Simulation summary

Q: What does r2SCAN on r2SCAN+rVV10 geometries give for a C atom (in C13H17HfO; bonded to 3 H and O) of the adsorbed product of the step O-H* + Hf(MeCp)2Me(OMe) → O-Hf(MeCp)2(OMe)* + CH4 on hydroxylated (0001) surface of α-Al2O3 with a bridging OH density of 15.3 nm⁻² (adsorbate coverage of 0.73 per nm²) (remark: the product may have lower forms)?
A: The C Bader charge (ground state) is 0.56 e, the QTAIM charge of C in the presence of the core hole, including the hole's charge is -0.53 e and the core-hole-induced increase in the adsorbate's Bader electron count (overestimates CT) is 0.11.